Simulation summary

Within r2SCAN meta-GGA, an O atom (bonded to 2 In, 1 Ga and 1 Zn; 2.50 Å from the defect) at an O vacancy holding two H (charge +2; as one H on metal and a hydroxyl; the missing O was bonded to 4 In; nearest metals In at 2.3 Å, In at 2.3 Å, In at 2.3 Å, In at 2.6 Å and Ga at 3.6 Å) in low-density a-InGaZnO4 (ρ = 5.53 g/cm³) (remark: not checked against measurements; a learned potential made the glass; without the cell's charged background, about 0.2 eV higher per unit of positive charge; with the core hole its sign may differ) is found to have an initial-state oxygen 1s core-electron binding energy minus its mean value in the film without defects of 0.59 eV and an O 1s BE shift (initial state only, same atom, defective minus pristine) of 0.10 eV.